Q: What does rev-vdW-DF2 give for a single Br-for-Si substitution in the terminating Co/Si plane of CoSi2(110) (Br relaxes off the site)?
A: The height h of Br above the top atoms of the bare surface is 1.29 Å, the Br displacement from the ideal lattice site is 1.33 Å, the nearest Br–Co separation is 2.50 Å, the nearest Br–Si separation is 3.02 Å, the Bader charge on Br is -0.41 e and the Δr_max (host atoms) is 0.17 Å.